Experiment gives ZnAs2 (P21/c) a density of 5.08 g/cm³.
Task: estimate the r2SCAN+rVV10 result for ZnAs2 (P21/c) (no spin).
Answer: ρ 5.19 g cm⁻³ and cohesive energy of the solid 2.80 eV atom⁻¹

Experiment gives BiSb (R-3m) a density of 8.392 g/cm³ (284.15 K, specific gravity of Bi-Sb alloy).
Q: What does r2SCAN+rVV10 give for monoclinic bismuth antimonide (C2/m)?
A: The ρ is 8.18 g cm⁻³, the signed distance to the hull of all other phases (positive above) is 48 meV atom⁻¹, the cohesive energy of the solid is 2.64 eV atom⁻¹ and the D(EF) is 0.12 per eV per atom.

Q: What does r2SCAN+rVV10 give for Nb2Se5 (P21/m)?
A: The ρ is 6.14 g cm⁻³, the signed distance to the hull of all other phases (positive above) is 35 meV atom⁻¹, the cohesive energy of the solid is 4.72 eV atom⁻¹ and the D(EF) is 0.18 per eV per atom.

Q: What does r2SCAN+rVV10 give for MgB4O7 (Iba2)?
A: The ρ is 2.61 g cm⁻³, the signed distance to the hull of all other phases (positive above) is 64 meV atom⁻¹ and the cohesive energy of the solid is 6.57 eV atom⁻¹.